Calculated properties

ordered Sb2Se1.5S1.5 (Pmn21, no. 31), atomically thin sheet, 2 layers thick / PBE+D3 / IP: 5.13 eV
(11-20) O3-ScNaO2 surface (R-3m, no. 166), 4.7 Å thick film / RPBE / IP: 3.78 eV
Mg3Se2S (Cmc21), (010) surface, 7.2 Å film / PBEsol / IP: 6.35 eV
ReWNbS6, neutral S vacancy (V_S) (next to 2 Nb and 1 W) in a sheet, simulation box of 27 atoms / PBE / IP: 5.57 eV
Sn5S2Se3 (R-3m), (11-20) surface, 8.4 Å film / PW91 / IP: 4.68 eV
(11-20) YLiS2 surface (R-3m, no. 166), 5.8 Å thick film / HSE06@PBE / IP: 5.07 eV
(0001) rhombohedral YOF surface (R-3m, no. 166), 6.3 Å thick film / PBE / IP: 6.06 eV
Pb3S2Se (P-3m1), (10-10) surface, 11.0 Å film / TPSS / IP: 4.79 eV